Simulation summary

According to PBEsol, Hg3ZnSe2TeS [Pm] (under biaxial strain of +1% in the (001) plane) has a calculated energy band gap of 0.00 eV.

According to PET-OMat-S (machine-learned potential), HfZr2TiO8 [C222] (-3% biaxial strain in the (001) plane) has an average volume per atom of 13.4 Å^3/atom.